First-principles data

Compound	Symmetry	Case	Theory	E_surf [J m⁻²]
tetragonal Co8Mn	I4/mmm, No. 139	(001)-oriented surface, thickness t = 3.5 Å	MEAM (force field)	1.9